| crystal | symmetry | system | functional | result |
|---|---|---|---|---|
| ZrTiSe$_{2}$S$_{2}$ | P2/m, no. 10 | - | HSE06+D3 | volume per atom 23 A^3/atom |
| MgZn3Te4 | P-4m2 | - | LDA | volume per atom 28 A^3/atom |
| Hf$_{4}$Ru$_{3}$Zn | P4/mmm, no. 123 | at 2 GPa | r²SCAN | DOS near E$_{F}$ (about ±0.2 eV) 0.220 states/eV per atom |
| Ti5Ni3 | Im-3m | - | WC | DOS near E$_{F}$ (about ±0.2 eV) 1.666 states/eV per atom |